- (10-14) facet of MnCl₂, top Mn atom (originally bonded to 5 Cl) carrying 1 en (en = ethylenediamine), 1.58 nm² surface cell: r2SCAN+rVV10 Bader net atomic charge (NAC) of Mn 1.43 e, total Bader charge on the ligands 0.15 e, outward displacement Δz of the manganese atom 0.19 Å, shortest bond length between the Mn atom and the surface 2.42 Å, number of unbroken bonds between the Mn atom and the surface 5
- Cu2O (Pn-3m), interstitial Mn: r2SCAN QTAIM charge of the Mn atom with the defect in the +2 charge state 1.33 e